DFT (PBEsol) run on BaPbSn4 (P6/mmm, No. 191) finished: net magnetic moment = 0.00 μB per atom
r2SCAN meta-GGA run on In2TeSe (P6_3mc, No. 186) finished: mean electron effective mass = 0.17 electron masses
r2SCAN+rVV10 run on ScGa2Cl4F (P4/mmm, No. 123) finished: calculated Kane energy of the transition across the least direct gap = 2.83 eV
a learned potential, at 300 K with vibrations, on a structure that the potential relaxed and DFT didn't run on K2LiCuF6 (Fm-3m) finished: volume at 300 K with vibrations by a learned potential = 12.51 Å³ per atom
r2SCAN meta-GGA run on Sr3HgTa2O9 (P-3m1, No. 164) finished: net magnetic moment = 0.00 μB per atom
r2SCAN+rVV10 run on S3O8 (P1, No. 1) finished: volume = 14.3 Å³ per atom
DD-r2SCANH with spin-orbit coupling run on TlLuSe2 (R-3m, No. 166) finished: calculated band gap = 1.66 eV
r2SCAN meta-GGA run on NaLi5Sb2 (P4/mmm) (remark: without LO-TO splitting) finished: highest zone-center phonon frequency = 379 cm⁻¹
r2SCAN meta-GGA run on YPd2Al (Fm-3m) finished: share of sunlight that a flat surface absorbs = 32 %, plasmonic quality −ε1/ε2 at 633 nm = 1.47, reflectance at 633 nm = 69 %, transmittance of daylight through a film 10 nm thick = 62 %
DFT (PBE) run on NaMgPd2 (P4/mmm) finished: density = 6.11 g/cm³, energy above competing phases = 34 meV/atom, cohesive energy = 2.91 eV/atom, states at Fermi level = 0.24 per eV per atom
r2SCAN meta-GGA run on ZrNb6Zn (Pmmm, No. 47) finished: net magnetic moment = 0.00 μB per atom
r2SCAN meta-GGA run on RbBi2F7 (Pmmn, No. 59) finished: static dielectric constant = 17.9
r2SCAN meta-GGA run on Zn2P2Se6 (C2/m) finished: electronic permittivity = 7.54
r2SCAN+rVV10 run on CsGaS2-mC16 finished: static dielectric constant = 7.2
r2SCAN, Reuss's bound at 300 K run on ZrBeSi (I41md) finished: Reuss bulk modulus at 300 K by r2SCAN = 138.2 GPa
r2SCAN+rVV10 run on TaNbS (P4/nmm) finished: width of the hyperbolic range of photon energy = 0.00 eV, chroma C* = 7, lightness L* = 78, redness a* = 0.00, yellowness b* = 7, least plasma energy over polarisations = 2.21 eV
a calculation of effective masses (r2SCAN on HSE06's structure, without spin-orbit coupling) run on Na2GeTeO6 (R3, No. 146) finished: mean hole mass = 17.09 mₑ, density-of-states mass of the electrons = 0.46 mₑ, electron mass in the lightest direction = 0.40 mₑ, electron mass in the heaviest direction = 0.66 mₑ, electrons' distance to the next band at their edge = 3.32 eV, density-of-states mass of the holes = 28.29 mₑ
r2SCAN+rVV10 run on Pb3GeTe4 (R3m, No. 160) finished: density = 7.49 g/cm³, energy above competing phases = 23 meV/atom, cohesive energy = 3.28 eV/atom
r2SCAN, of the electrons alone, at long wavelengths run on NaLi2AlF6 (R-3, No. 148) finished: birefringence = 0.006, refractive index = 1.372
r2SCAN meta-GGA run on Cs2ZrSeCl4 (Cmcm, No. 63) finished: density = 3.22 g/cm³, energy above competing phases = 20 meV/atom, cohesive energy = 3.99 eV/atom
HSE06+D3 run on PSI (P2_1/c, No. 14) finished: calculated band gap = 2.77 eV
PBEsol, quasi-harmonic to first order run on YB2C (Pmma, No. 51) finished: mean linear thermal expansion at 300 K by PBEsol = 7.1 10⁻⁶/K, mean linear thermal expansion from 300 to 1000 K by PBEsol = 8.9 10⁻⁶/K, mean Grüneisen parameter at 300 K by PBEsol = 1.36
r2SCAN+rVV10 run on NaBP2O7 (P2_1/c, No. 14) finished: lowest optical vibration at Γ = 34 cm⁻¹, highest vibration at Γ, with the longitudinal shift = 1339 cm⁻¹
r2SCAN with spin-orbit coupling run on BiCuHgS3 (Pc) finished: share of the conduction edge's spins on one axis in r2SCAN = 95 %, spin splitting at the conduction edge in r2SCAN = 46 meV, spin splitting at the valence edge in r2SCAN = 65 meV, Rashba coefficient of the conduction edge in r2SCAN = 0.30 eV Å, valley splitting of the valence edge in r2SCAN = 65 meV
HSE06 hybrid DFT run on Ag2GaSe2Br (I-4m2, No. 119) finished: net magnetic moment = 0.00 μB per atom
a calculation of effective masses (r2SCAN on HSE06's structure, without spin-orbit coupling) run on zinc blende ZnS (F-43m, No. 216) finished: mean hole mass in r2SCAN = 0.78 mₑ, density-of-states mass of the electrons = 0.20 mₑ, electron mass in the lightest direction = 0.20 mₑ, electron mass in the heaviest direction = 0.20 mₑ, electrons' distance to the next band at their edge = 4.27 eV, density-of-states mass of the holes = 2.27 mₑ [measured: hole mass 0.59 m_e (zincblende, 300 K), electron mass 0.34 m_e (zincblende, average mass at zone centre)]
r2SCAN meta-GGA run on Na2SrZn (P4mm, No. 99) finished: density = 2.47 g/cm³, energy above competing phases = 105 meV/atom, cohesive energy = 1.35 eV/atom, states at Fermi level = 0.38 per eV per atom
HSE06 hybrid DFT run on silver(I) iodide (AgI) (P6_3/mmc, No. 194) finished: calculated band gap = 2.12 eV [measured: AgI (wurtzite, P63mc): band gap 2.8 eV (300 K)]
r2SCAN meta-GGA run on Sr4Cu4Cd (P-3m1) finished: density = 4.47 g/cm³, energy above competing phases = 50 meV/atom, cohesive energy = 2.73 eV/atom, states at Fermi level = 0.57 per eV per atom
HSE06 hybrid DFT run on CsHBr2 (C2/m) finished: calculated band gap = 5.52 eV
HSE06 hybrid DFT run on In2AlAsTe3 (Pm, No. 6) finished: calculated band gap = 0.48 eV
r2SCAN+D4 run on HfSeS2 (P2_1/m, No. 11) finished: density = 6.21 g/cm³, energy above competing phases = 24 meV/atom